HfSiO₄ in I4₁/amd, #141, Ge on the Si site (GeSi) by r²SCAN => distance between Ge and its nearest neighbor O in the -2 charge state 1.93 Å, off-center displacement of Ge (charge state -2) 0.50 Å
rutile TiO2 in P42/mnm, Ge on Ti's site by HSE06 => distance between Ge and its nearest neighbor O in the +2 charge state 1.79 Å, off-center displacement of Ge (charge state +2) 0.28 Å, distance between Ge and its nearest neighbor O in the 0 charge state 1.89 Å, off-center displacement of Ge (charge state 0) 0.00 Å
HfZrO4 in P21, Ge on Hf's site, an ordered alloy by DD-RSH-CAM => distance between Ge and its nearest neighbor O in the +2 charge state 1.81 Å, off-center displacement of Ge (charge state +2) 0.36 Å, distance between Ge and its nearest neighbor O in the 0 charge state 1.85 Å, off-center displacement of Ge (charge state 0) 0.24 Å, distance between Ge and its nearest neighbor O in the -2 charge state 1.92 Å, off-center displacement of Ge (charge state -2) 0.32 Å
B-Ta2O5 in C2/c, Ge on Ta's site by HSE06 (remark: this charge state isn't settled) => distance between Ge and its nearest neighbor O in the +1 charge state 1.77 Å, off-center displacement of Ge (charge state +1) 0.21 Å, distance between Ge and its nearest neighbor O in the 0 charge state 1.86 Å, off-center displacement of Ge (charge state 0) 0.20 Å, distance between Ge and its nearest neighbor O in the -1 charge state 1.82 Å, off-center displacement of Ge (charge state -1) 0.11 Å
inverse spinel Zn₂SnO₄ in P4₁22, #91, Ge on the Zn site (GeZn), Wyckoff 4a site, 6-fold coordinated by O, mean neighbour distance 2.13 Å by DD-RSH-CAM => distance between Ge and its nearest neighbor O in the +2 charge state 1.88 Å, off-center displacement of Ge (charge state +2) 0.07 Å
trigonal LiNbO₃, Ge on the Nb site (GeNb) by r²SCAN => distance between Ge and its nearest neighbor O in the +3 charge state 1.74 Å, off-center displacement of Ge (charge state +3) 0.71 Å, distance between Ge and its nearest neighbor O in the -1 charge state 1.86 Å, off-center displacement of Ge (charge state -1) 0.05 Å
tetragonal BaTiO₃ in P4mm, #99, Ge on the Ti site (GeTi) by DD-RSH-CAM (remark: the perfect host is probably unstable at 0 K; this charge state isn't settled) => distance between Ge and its nearest neighbor O in the +2 charge state 1.75 Å, off-center displacement of Ge (charge state +2) 0.46 Å, distance between Ge and its nearest neighbor O in the +1 charge state 1.80 Å, off-center displacement of Ge (charge state +1) 0.25 Å, distance between Ge and its nearest neighbor O in the 0 charge state 1.81 Å, off-center displacement of Ge (charge state 0) 0.11 Å
ferroelectric orthorhombic ZrO₂, Ge on the Zr site (GeZr) by HSE06 => distance between Ge and its nearest neighbor O in the +2 charge state 1.82 Å, off-center displacement of Ge (charge state +2) 0.38 Å, distance between Ge and its nearest neighbor O in the 0 charge state 1.85 Å, off-center displacement of Ge (charge state 0) 0.25 Å, distance between Ge and its nearest neighbor O in the -2 charge state 1.99 Å, off-center displacement of Ge (charge state -2) 0.27 Å
cubic Y₂O₃ in Ia-3, #206, Ge on the Y site (GeY), Wyckoff 8a site, 6-fold coordinated by O, mean neighbour distance 2.28 Å by r²SCAN => distance between Ge and its nearest neighbor O in the +1 charge state 1.99 Å, off-center displacement of Ge (charge state +1) 0.00 Å
WO3 in P21/c, Ge on W's site by HSE06 => distance between Ge and its nearest neighbor O in the +3 charge state 1.71 Å, off-center displacement of Ge (charge state +3) 0.88 Å, distance between Ge and its nearest neighbor O in the +2 charge state 1.73 Å, off-center displacement of Ge (charge state +2) 0.76 Å, distance between Ge and its nearest neighbor O in the -2 charge state 1.80 Å, off-center displacement of Ge (charge state -2) 0.06 Å
rutile SnO2 in P42/mnm, Ge on Sn's site by HSE06 (remark: this charge state isn't settled) => distance between Ge and its nearest neighbor O in the +2 charge state 1.79 Å, off-center displacement of Ge (charge state +2) 0.32 Å
YAG (Y₃Al₅O₁₂) in Ia-3d, #230, Ge on the Al site (GeAl), 24d site, 4-fold O coordination, mean distance 1.77 Å by HSE06 => distance between Ge and its nearest neighbor O in the +1 charge state 1.75 Å, off-center displacement of Ge (charge state +1) 0.00 Å, distance between Ge and its nearest neighbor O in the -1 charge state 1.98 Å, off-center displacement of Ge (charge state -1) 0.31 Å